Task: estimate the PBEsol result for TaNb2Au6In3 (Cmmm).
Answer: V/N 18.1 Å^3/atom

Task: estimate the PBEsol result for ordered In0.4Ga0.6As0.6Sb0.4 (R3m).
Answer: V/N 27.2 Å^3/atom